* hexagonal La2O3(0001) surface with a hydroxyl density of 10.0 OH/nm², reaction O-H* + Ru(EtCp)2 → O-Ru(EtCp)* + EtCpH (Ru(EtCp)2 = bis(ethylcyclopentadienyl)ruthenium), 1.20 nm² cell: rev-vdW-DF2//r²SCAN+rVV10 (remark: r2SCAN+rVV10 missed its lab check on barriers; the slab has a lower form; the surface has many forms, and lower ones may exist) activation energy from the adsorbed state 2.26 eV, E_TS − E(separated reactants) 1.45 eV
* bare TiN(100) surface, reaction [C2H5S2]* + MoCl5 → Cl* + [C2H5S2]MoCl4* at a full inhibitor layer of 1,2-ethanedithiol (bound by ethanedithiol → C2H5S2* + ½ H2; 3.4 per nm²), 1.78 nm² cell: rev-vdW-DF2//r²SCAN+rVV10 (remark: not checked against measurements; its electronic state is in doubt; the adsorbed precursor is ionized, so this holds only at about one per cell; the reference layer relaxed to a lower form) activation energy from the adsorbed state 0.77 eV
* non-crystalline Al2O3 with 7.2 surface OH groups per square nanometer, reaction O-H* + Hf(OiPr)4 → O-Hf(OiPr)3* + iPrOH (Hf(OiPr)4 = tetraisopropoxohafnium), 2.22 nm² cell: HSE06-D3(BJ)//r²SCAN+rVV10 (remark: r2SCAN+rVV10 missed its lab check on barriers; a lower path may exist; includes a surface proton's move; one patch of a glass that a learned potential made; the slab has a lower form) activation energy from the adsorbed state 0.45 eV
* amorphous TiO2 (4.1 OH nm⁻²) after the ligand exchange O-H* + RuCpEt(CO)2 → O-Ru(C5H5)(CO)2* + C2H6, reaction Ru(C5H5)(CO)2* + H2 → RuH(CO)2* + CpH, 1.46 nm² cell: optB88-vdW//r²SCAN+rVV10 (remark: not checked against measurements; one patch of a glass that a learned potential made) activation energy from the adsorbed state 2.32 eV, E_TS − E(separated reactants) 2.20 eV, adsorbed-product state energy with respect to the isolated reactants 0.59 eV, reaction energy from the separated reactants to the separated products 2.60 eV, E_des of the gaseous product 2.01 eV
* amorphous Si3N4, surface groups: 4.3 NH2/nm² + 4.3 NH/nm², reaction Ru(acac)2(CO)2 → RuC12H14O6* (in which the surface's Si-N bond parts; Ru(acac)2(CO)2 = bis(acetylacetonato)dicarbonylruthenium), 2.33 nm² cell: optB88-vdW//r²SCAN+rVV10 (remark: r2SCAN+rVV10 missed its lab check on barriers; its edge-sharing tetrahedra may be unusually reactive; one patch of a glass that a learned potential made; the slab has a lower form) activation energy from the adsorbed state 1.39 eV, E_TS − E(separated reactants) 0.18 eV
* hydrogen-passivated Si0.5Ge0.5(100)-(2×1) surface with a single H on every dimer atom, reaction MoCl5 → MoCl4* + Cl* (opening one of the surface's Si-Ge bonds), 1.22 nm² cell: r²SCAN+rVV10 (remark: this method missed its lab check on barriers; a higher saddle may lie on the way; its electronic state is in doubt; one random arrangement of the alloy; other bonds change too) activation energy from the adsorbed state 0.87 eV, E_TS − E(separated reactants) 0.03 eV
* Ge(100)-(2×1), with one H on each dimer atom, reaction Ge-H* + MoO2Cl2 → Ge-MoO2Cl* + HCl, 1.28 nm² cell: rev-vdW-DF2//r²SCAN+rVV10 (remark: r2SCAN+rVV10 missed its lab check on barriers) activation energy from the adsorbed state 1.05 eV, E_TS − E(separated reactants) 0.67 eV
* amorphous MoO3 with 4.1 × 10¹⁴ OH/cm² (model of Mo native oxide), reaction Mo(PhEt)2 → Mo(PhEt)* + PhEt (Mo(PhEt)2 = bis(ethylbenzene)molybdenum), 1.46 nm² cell: rev-vdW-DF2//r²SCAN+rVV10 (remark: r2SCAN+rVV10 missed its lab check on barriers; a lower path may exist; from a constrained structure, not a true saddle; one patch of a glass that a learned potential made) activation energy from the adsorbed state 0.84 eV, E_TS − E(separated reactants) -1.44 eV
* bare Ta(110), reaction SiMe3(NMe2) → SiMe3* + NMe2* (SiMe3(NMe2) = (dimethylamino)trimethylsilane), 1.23 nm² cell: RPBE//r²SCAN+rVV10 (remark: r2SCAN+rVV10 missed its lab check on barriers; a higher saddle may lie on the way; an unconfirmed saddle) activation energy from the adsorbed state 0.85 eV, E_TS − E(separated reactants) 1.23 eV
* non-crystalline HfO2 with 6.7 surface OH groups per square nanometer, reaction InCp → In* + C5H5* (InCp = (cyclopentadienyl)indium), 1.19 nm² cell: HSE06-D3(BJ)//r²SCAN+rVV10 (remark: r2SCAN+rVV10 missed its lab check on barriers; one patch of a glass that a learned potential made) activation energy from the adsorbed state 0.62 eV, E_TS − E(separated reactants) -0.41 eV
* bare Ru(0001) surface, reaction C8H20NSi* + H2O → SiMe2(nBu)(NMe2) + OH* at a full inhibitor layer of butyl(dimethylamino)dimethylsilane (bound by SiMe2(nBu)(NMe2) → SiC8H20N* + ½ H2; 1.9 per nm²), 1.57 nm² cell: r²SCAN+rVV10 (remark: this method missed its lab check on layers' densities and losses) activation energy from the adsorbed state 0.92 eV, E_TS − E(separated reactants) 0.49 eV, adsorbed-product state energy with respect to the isolated reactants -0.19 eV, reaction energy from the separated reactants to the separated products 0.99 eV, E_des of the gaseous product 1.19 eV
* bare W(110) surface, reaction CHO2* + H2O → HCOOH + OH* at a full inhibitor layer of HCOOH (bound by HCOOH → CHO2* + ½ H2; 7.4 per nm²), 1.48 nm² cell: rev-vdW-DF2//r²SCAN+rVV10 (remark: r2SCAN+rVV10 missed its lab check on layers' densities and losses) activation energy from the adsorbed state 0.69 eV, E_TS − E(separated reactants) 0.15 eV, adsorbed-product state energy with respect to the isolated reactants 0.04 eV, reaction energy from the separated reactants to the separated products 1.17 eV, overall reaction energy, separated reactants to separated products (annealed surface) 0.92 eV, E_des of the gaseous product 1.13 eV
* H-terminated Si(110) (one H per top-layer Si atom), reaction Si-H* + HfCl4 → Si-HfCl3* + HCl, 1.25 nm² cell: ωB97M-V//r²SCAN+rVV10 (remark: r2SCAN+rVV10 missed its lab check on barriers) activation energy from the adsorbed state 2.21 eV, E_TS − E(separated reactants) 1.75 eV
* amorphous SiO2 with 4.1 OH per nm², carrying the product of O-H* + Mo(MeCp)(CO)2(NO) → O-Mo(CO)2(NO)* + MeCpH, reaction Mo(CO)2(NO)* + H2 → Mo(CO)(NO)(H2)* + CO, 1.45 nm² cell: ωB97M-V//r²SCAN+rVV10 (remark: not checked against measurements; one patch of a glass that a learned potential made; the saddle may be that of another motion; the slab has a lower form) activation energy from the adsorbed state 1.22 eV, E_TS − E(separated reactants) 0.88 eV
* bare Co(0001) surface, reaction CoCp2 → C10H9Co* + H* (by C-H scission; CoCp2 = bis(cyclopentadienyl)cobalt) at a full inhibitor layer of acetic acid (bound by AcOH → C2H3O2* + ½ H2; 6.8 per nm²), less one molecule per cell,, 1.47 nm² cell: rev-vdW-DF2//r²SCAN+rVV10 (remark: not checked against measurements; its electronic state is in doubt; the inhibitors move aside, over an unknown barrier) activation energy from the adsorbed state 1.11 eV
* AlN(0001), with NH2 on three in four of the top Al atoms and NH3 on the rest, carrying the product of RuCpEt(CO)2 → Ru(C5H5)Et(CO)* + CO, reaction Ru(C5H5)Et(CO)* + H2 → Ru(C5H5)Et(CO)(H2) (which leaves the surface, with the co-reactant's H-H bond parted), 1.00 nm² cell: HSE06-D3(BJ)//r²SCAN+rVV10 (remark: not checked against measurements; the polar slab has an unscreened field; the precursor's own reaction is doubtful) activation energy from the adsorbed state 0.67 eV, E_TS − E(separated reactants) 0.57 eV, adsorbed-product state energy with respect to the isolated reactants -0.47 eV, reaction energy from the separated reactants to the separated products 0.12 eV, E_des of the gaseous product 0.59 eV